First-principles data

When NaNpO3 in Cc is calculated with r2SCAN+U, the average volume of sodium atoms by Bader partitioning is 8.8 Å^3, the average volume of neptunium atoms by Bader partitioning is 15.5 Å^3 and the average volume of oxygen atoms by Bader partitioning is 15.8 Å^3.